First-principles data

transition-state theory on r²SCAN+rVV10 run on bare W(110) surface, HfCl4 adsorbed on a full inhibitor layer of (dimethylamino)trimethylsilane (bound by SiMe3(NMe2) → SiC5H14N* + ½ H2; 2.0 per nm²), 10 Pa gas pressure, 1.48 nm² cell (remark: not checked against measurements; it binds more strongly between the inhibitors; with estimated vibrations) finished: log10 θ_eq of the intact molecule at 250 °C, neglecting reactions = -9.7